At the HSE06 hybrid DFT level, In2AlGaSe4 [I-42m, no. 121] (in the unit cell of In2AlGaTe4) (remark: without LO-TO splitting) shows a highest Γ-point phonon frequency of 346 cm-1. According to MACE-MPA-0 (machine-learned potential), CoCuAl2 [Imm2, no. 44] (remark: doubtful: it relaxed to a cell whose proportions differ from the given one's by over 8%; without LO-TO splitting) has a highest Γ-point phonon frequency of 364 cm-1. At the r2SCAN meta-GGA level, LiLa2AuO2Te2 [P-4m2, no. 115] (+0.75% equibiaxial strain in (001)) (remark: without LO-TO splitting) shows a highest Γ-point phonon frequency of 403 cm-1. At the r2SCAN meta-GGA level, Pb3Sn3S4Se2 [P3m1] (remark: without LO-TO splitting) shows a highest Γ-point phonon frequency of 234 cm-1. According to DFT (PBEsol), Sr2AgGa3 [P-6m2, no. 187] (remark: without LO-TO splitting) has a highest Γ-point phonon frequency of 200 cm-1. At the MACE-MPA-0 (machine-learned potential) level, ordered CdSe0.6Te0.4 [R3m, no. 160] (remark: without LO-TO splitting) shows a highest Γ-point phonon frequency of 179 cm-1. At the PET-MAD-S 1.6 (machine-learned potential) level, NaRa2O6Cl [Fm-3m, no. 225] (remark: without LO-TO splitting) shows a highest Γ-point phonon frequency of 667 cm-1. According to r2SCAN meta-GGA, copper(I) tetracyanoborate [P-43m, no. 215] (-1.6% equibiaxial strain in (001)) (remark: without LO-TO splitting) has a highest Γ-point phonon frequency of 2317 cm-1.